Simulation summary

We ran RPBE on the CaTiAs₂ (101̄4) surface (space group R3̄m, No. 166) and found that its ΔE_Cl (RPBE) is -0.911 eV.

We ran RPBE on ZrCu₄Ag (space group F4̄3m, No. 216) (remark: −2.01 eV on another face) and found that its ΔE_Cl (RPBE) is -1.45 eV.

We ran RPBE on the (103) surface of ThCo2Al5 (space group Immm) and found that its ΔE_Cl (RPBE) is -1.496 eV.

We ran RPBE on the Co₅Ir₂ (311̄) surface (space group C2/m, No. 12) and found that its ΔE_Cl (RPBE) is -0.895 eV.

When the Ti₃Cu₄Al₂ (112̄0) surface (space group P3̄m1, No. 164) is calculated with RPBE, the ΔE_Cl (RPBE) is -1.977 eV.

When the SrAl₂Si₂ (0001) surface (space group P3̄m1, No. 164) (slab: large) is calculated with RPBE, the ΔE_Cl (RPBE) is -0.744 eV.

We ran RPBE on the CaMgGa₃ (112) surface (space group I4̄m2, No. 119) and found that its ΔE_Cl (RPBE) is -1.687 eV.

When the ZrNi₄Sn (100) surface (space group F4̄3m, No. 216) is calculated with RPBE, the ΔE_Cl (RPBE) is -1.91 eV, the ΔE_OH* (RPBE) is -1.45 eV and the RPBE adsorption energy of Cl relative to that of OH is -0.46 eV.

When the (001) surface of FeB-type HfSi (space group Pnma) (slab: large) is calculated with RPBE, the ΔE_Cl (RPBE) is -1.99 eV.

When the Mg₃Ni₂Ga (111) surface (space group Fd3̄m, No. 227) is calculated with RPBE, the ΔE_Cl (RPBE) is -2.13 eV.

When Mg₆Pt₅Cu (space group P2/m, No. 10) is calculated with RPBE, the ΔE_Cl (RPBE) is -1.222 eV.

When the Mn₆Co₅Ga (112̄0) surface (space group P3m1, No. 156) (slab: large) is calculated with RPBE, the ΔE_Cl (RPBE) is -1.552 eV.

When the (21-31) surface of Ni4Al3Si (space group R3) is calculated with RPBE, the ΔE_Cl (RPBE) is -1.152 eV.

When the (11-3) surface of SrAu2Al3 (space group C2/m) is calculated with RPBE, the ΔE_Cl (RPBE) is -1.77 eV, the ΔE_OH* (RPBE) is -1.32 eV and the RPBE adsorption energy of Cl relative to that of OH is -0.451 eV.

When the Sr₂Fe₂O₇ (111) surface (space group Fd3̄m, No. 227) is calculated with RPBE, the ΔE_Cl (RPBE) is -0.45 eV.

When the Ca₃Mg₄Ga₄ (100) surface (space group Immm, No. 71) (slab: large) is calculated with RPBE, the ΔE_Cl (RPBE) is -2.593 eV.